Simulation summary

Zn3SSeTe (P3m1) (-1.5% biaxial strain in the (0001) plane, other dimensions held) was studied in PBEsol, where its average nearest-neighbor distance ⟨dNN⟩ equals 2.391 Å, its d_min(Te–first shell) equals 2.530 Å and its longest Te bond length in the first coordination shell equals 2.604 Å.
Co6HfSi6Zr2 (#12) ((001) in-plane biaxial strain of +1.6%, no out-of-plane cell relaxation) was studied in r2SCAN, where its average nearest-neighbor distance ⟨dNN⟩ equals 2.365 Å, its d_min(Zr–first shell) equals 2.878 Å and its longest Zr bond length in the first coordination shell equals 3.084 Å.
Within r2SCAN, a free-standing 2D crystal of gallium monotelluride (constrained to the GaSe lattice) is found to have an average nearest-neighbor distance ⟨dNN⟩ of 2.502 Å, a distance between the outermost atomic planes of 5.212 Å and a ⟨dNN⟩ (Te site, 3-fold coordination) of 2.586 Å.
Within LDA, MoZrN2 (P-6m2) (on the lattice of HfZrN2) is found to have an average nearest-neighbor distance ⟨dNN⟩ of 2.227 Å and a ⟨dNN⟩ (Mo site, 6-fold coordination) of 2.204 Å.
SnSiGe2O8 (P2/m) (+3.38% shear strain between [001] and [010]) was studied in PBE, where its average nearest-neighbor distance ⟨dNN⟩ equals 1.874 Å, its d_min(Sn–first shell) equals 2.000 Å and its longest Sn bond length in the first coordination shell equals 2.115 Å.
silver metaantimonate (#148) (constrained to the NaSbO3 lattice) was studied in PBEsol, where its average nearest-neighbor distance ⟨dNN⟩ equals 2.059 Å and its ⟨dNN⟩ (Ag site, 6-fold coordination) equals 2.451 Å.
AgBGe (#194) (constrained to the AgBSi lattice) was studied in PBEsol, where its average nearest-neighbor distance ⟨dNN⟩ equals 2.261 Å and its ⟨dNN⟩ (Ge site, 3-fold coordination) equals 1.978 Å.
Ba2O6TaTi (#123) ((100) in-plane biaxial strain of +2%, no out-of-plane cell relaxation) was studied in PBE, where its average nearest-neighbor distance ⟨dNN⟩ equals 2.199 Å, its d_min(Ba–first shell) equals 2.825 Å and its longest Ba bond length in the first coordination shell equals 3.024 Å.
AlV (#123) (constrained to the TiAl lattice) was studied in PBE, where its average nearest-neighbor distance ⟨dNN⟩ equals 2.825 Å and its ⟨dNN⟩ (V site, 12-fold coordination) equals 2.842 Å.
Within PBE, CsLaS2 (#166) (shear strain of +4.5% between the [0001] and [1-100] directions) is found to have an average nearest-neighbor distance ⟨dNN⟩ of 3.045 Å, a d_min(La–first shell) of 2.909 Å and a longest La bond length in the first coordination shell of 2.938 Å.
A free-standing 2D crystal of HfSe6Zr (ε_biax = +1% in plane) was studied in PBEsol, where its average nearest-neighbor distance ⟨dNN⟩ equals 2.550 Å, its distance between the outermost atomic planes equals 6.092 Å, its d_min(Zr–first shell) equals 2.728 Å and its longest Zr bond length in the first coordination shell equals 2.863 Å.
Ba2O6RuTa (#123) ((001) in-plane biaxial strain of +3.6%, no out-of-plane cell relaxation) was studied in PBEsol, where its average nearest-neighbor distance ⟨dNN⟩ equals 2.193 Å, its d_min(O–first shell) equals 1.954 Å and its longest O bond length in the first coordination shell equals 2.100 Å.